DFT-HSE06 run on Dy2O3 (space group Ia-3, cubic), substitutional P impurity at the Dy site, on the 8a site with 6 O neighbours at a mean 2.28 Å (remark: the host's gap may be too narrow; 4f levels left out) finished: transition level ε(+2/0) measured from the VBM = 3.34 eV, transition level ε(+2/0) measured down from the CBM = 2.13 eV
r2SCAN with HSE06 band edges run on alpha-N4Si3, substitutional Ti impurity at the Si site, on the 6c site with 4 N neighbours at a mean 1.74 Å (remark: less sure for a partly filled d or f shell; may be too deep; the host's gap may be too narrow; this method missed its lab check) finished: transition level ε(0/-1) measured from the VBM = 4.18 eV, transition level ε(0/-1) measured down from the CBM = 1.95 eV